the reaction Co(iPr-dad)* → Co* + iPr-dad* on Al/Co-terminated CoAl(110) (iPr-dad: 1,4-diisopropyl-1,4-diazabutadiene) was studied in rev-vdW-DF2 (remark: the program warned about an electronic state; DFT didn't follow the whole path), where its Co-N bond length in the transition state (breaking bond) equals 2.62 Å, its ν‡ (magnitude of the imaginary frequency, fixed slab) equals 125 cm^-1, its net Bader charge on the adsorbate in the activated complex equals -1.58 e and its ZPE(TS) − ZPE(reactant state) equals 0.01 eV.